Computed values

At the r2SCAN level, SrNp2N4 (#141) shows a mh* (ab plane) of 3.0 m_0 and a hole mass parallel to the c-axis of 2.6 m_0.
According to r2SCAN, LaPN2 (#15) has a hole eff. mass (14° from a) of 0.99 m_0, an effective hole mass parallel to b of 1.7 m_0 and an effective hole mass along a direction tilted 14° from the normal to the a–b plane of 5.3 m_0.
At the r2SCAN+U+rVV10 level, ordered Rb0.5K0.5MnBr3 (#15) shows an effective hole mass parallel to b of 6.9 m_0, a hole effective mass mh* at 33° from [001] of 26 m_0 and a hole effective mass at 33° from the a* axis of 28 m_0.
According to r2SCAN, K2S2O7 (C2/c) has a hole mass parallel to the c-axis of 15 m_0 and an effective hole mass parallel to b of 39 m_0.
According to r2SCAN+rVV10, Rb2Ba2US6 (#12) has an effective hole mass parallel to b of 1.3 m_0, a hole effective mass at 5° from the a* axis of 2.1 m_0 and a hole effective mass mh* at 5° from [001] of 5.7 m_0.
At the r2SCAN+rVV10 level, Pb2Br3F (C2/m) shows an effective hole mass 5° away from the [10−1] direction of 1.1 m_0, an effective hole mass parallel to b of 1.7 m_0 and an effective hole mass along a direction tilted 20° from the normal to the a–b plane of 4.0 m_0.
At the r2SCAN level, Ag2TiGeO5 (#36) shows an a-axis hole effective mass of 1.1 m_0, an effective hole mass parallel to b of 5.7 m_0 and a hole mass parallel to the c-axis of 17 m_0.
At the r2SCAN level, Cs3HoNb2O8 (P-3m1) shows a mh* (ab plane) of 4.9 m_0 and a hole mass parallel to the c-axis of 3.7 m_0.
At the r2SCAN+rVV10 level, C8H8CdN4S2 (#15) shows an effective hole mass 17° away from the [101] direction of 1.5 m_0, an effective hole mass 3° away from the [10−1] direction of 4.2 m_0 and an effective hole mass parallel to b of 12 m_0.
According to r2SCAN+rVV10, C16H22O14P4Pr2 (#2) has an effective hole mass along a direction 2 degrees from the crystallographic b axis of 1.4 m_0, an effective hole mass along a direction tilted 9° from the normal to the a–b plane of 19 m_0 and a hole effective mass at 2° from the a* axis of 45 m_0.
According to r2SCAN, ordered Rb0.5K0.5TlO (#8) has an effective hole mass 11° away from the [101] direction of 1.1 m_0, an effective hole mass parallel to b of 2.4 m_0 and a hole effective mass mh* at 22° from [001] of 3.3 m_0.
According to r2SCAN+U, Cs3Rb3NiF8 (R-3m) has a mh* (ab plane) of 14 m_0 and a hole mass parallel to the c-axis of 9.9 m_0.